rev-vdW-DF2 gives CH<sub>3</sub>OH on ethylbenzene-modified Ru(0001) (1.3 ethylbenzene molecules nm⁻²) (1.59 nm² cell, PhEt: ethylbenzene) a shortest bond from adsorbate O to surface Ru of 2.29 Å, a C-H bond length within the adsorbate of 1.10 Å, a C-O bond length within the adsorbate of 1.45 Å and a O-H bond length within the adsorbate of 0.98 Å.